monoclinic Ir3Rh5Sn4 (Pm) by vdW-DF3-opt2 (remark: doubtful: it includes the strain energy of another functional's geometry) => excess enthalpy over a mechanical mixture of Pnma Rh2Sn and Pnma Ir2Sn 2.148 meV per atom